MACE-MPA-0 (machine-learned potential) predicts that P$_{\mathrm{Sb}}$ in InAl$_{3}$Sb$_{4}$ (P$\bar{4}$3m) (1 out of 16) has a substitution energy of -0.45 eV.
MACE-MPA-0 (machine-learned potential) gives N$_{\mathrm{O}}$ (6-fold site) in barium titanate (Cmm2) (biaxial ε$_{∥}$ = +2.4% on (110), doping level 1/18) a substitution energy of 4.55 eV.
GGA-PBE predicts that Si$_{\mathrm{Ge}}$ in TiMg$_{2}$GeO$_{6}$ (R3) (1 out of 4) (remark: doubtful: it includes the strain energy of another functional's geometry) has a substitution energy of -2.84 eV.
PET-OMat-S+D3(BJ) (machine-learned potential) gives P$_{\mathrm{Se}}$ (site 1 of 3) in Ga$_{3}$InSe$_{3}$S (P3m1) (1 out of 12) a substitution energy of 1.35 eV.
PBE+D3(BJ) gives O$_{\mathrm{Cl}}$ in Ba$_{2}$F$_{2}$BrCl (P4mm) (1 out of 4) (remark: doubtful: it includes the strain energy of another functional's geometry) a substitution energy of 2.87 eV.
RPBE+D3 gives Li$_{\mathrm{Zn}}$ (site 2 of 2) in Zn$_{3}$P$_{2}$S$_{8}$ (P$\bar{4}$n2) (1 out of 6) (remark: doubtful: it includes the strain energy of another functional's geometry) a substitution energy of 0.01 eV.
GGA-PBE predicts that Bi$_{\mathrm{Cd}}$ in ZnCdO$_{2}$ (P3m1) (1 out of 9) (remark: doubtful: it includes the strain energy of another functional's geometry) has a substitution energy of 0.90 eV.
GGA-PBEsol predicts that Nb$_{\mathrm{Ta}}$ in MoW$_{2}$TaN$_{4}$ (P$\bar{3}$m1) (1 out of 4) has a substitution energy of -0.18 eV.
LDA gives I substituting for Te (site 1 of 4) in NbWSe2Te2 (P3m1) (1 in 12) (remark: doubtful: it includes the strain energy of another functional's geometry) a substitution energy of 0.29 eV.
GGA-PBEsol gives Ga$_{\mathrm{Sn}}$ in manganese metastannate (R3c) (1 out of 8) a substitution energy of -0.65 eV.
GGA-PBEsol gives Pd$_{\mathrm{Hf}}$ in anatase hafnium oxide (biaxial ε$_{∥}$ = -0.5% on (001), doping level 1/10) a substitution energy of 10.82 eV.
GGA-PBEsol predicts that P$_{\mathrm{As}}$ in tantalum arsenide (I4$_{1}$md) (1 out of 18) has a substitution energy of -0.77 eV.
GGA-PBE predicts that Ti-site vanadium in titanium aluminide (P$\bar{3}$m1) (1 out of 18) has a substitution energy of 0.49 eV.
SevenNet-l3i5 (machine-learned potential) predicts that Ga$_{\mathrm{Pt}}$ in PtIr$_{7}$ (P$\bar{1}$) (1 out of 4) has a substitution energy of -0.95 eV.
PBE+D3(BJ) predicts that Fe$_{\mathrm{Mo}}$ in MoWS$_{4}$ (P$\bar{6}$m2) (1 out of 4) has a substitution energy of 2.85 eV.
MACE-MPA-0 (machine-learned potential) predicts that Ga$_{\mathrm{Si}}$ in WNbCSi (Pmm2) (1 out of 8) has a substitution energy of 0.42 eV.
SevenNet-0 (machine-learned potential) predicts that Ga$_{\mathrm{Sn}}$ (site 3 of 3) in Sn$_{3}$CuO$_{4}$ (P4mm) (1 out of 12) (remark: doubtful: it includes the strain energy of another functional's geometry) has a substitution energy of 0.31 eV.
PET-OMAD-S (machine-learned potential) predicts that N$_{\mathrm{C}}$ in TaZrC$_{2}$ (R$\bar{3}$m) (1 out of 14) has a substitution energy of -1.62 eV.
SevenNet-l3i5+D3(BJ) (machine-learned potential) predicts that Fe$_{\mathrm{Ga}}$ (site 6 of 8) in Ga$_{4}$Se$_{3}$S (P3m1) (1 out of 24) has a substitution energy of 1.09 eV.
PBE+D3(BJ) predicts that Ga substituting for Sn (next to 6 S) in Sn2S3Se (P3m1) (under +1% of biaxial strain in the (0001) plane, 1 in 8) has a substitution energy of 0.75 eV.
SevenNet-l3i5 (machine-learned potential) predicts that Ni$_{\mathrm{Cu}}$ in CuAu$_{2}$ (P$\bar{3}$m1) (1 out of 9) has a substitution energy of 0.38 eV.
GGA-PBEsol gives Pb$_{\mathrm{Li}}$ in ilmenite lithium niobate (1 out of 8) a substitution energy of 4.07 eV.
r²SCAN gives Mo$_{\mathrm{Ti}}$ in NbTiC$_{2}$ (R$\bar{3}$m) (1 out of 7) a substitution energy of 2.16 eV.
PET-OMAD-S (machine-learned potential) gives Zn$_{\mathrm{Tl}}$ in PdTl$_{2}$Cl$_{4}$ (P4/mmm) (1 out of 8) a substitution energy of 0.68 eV.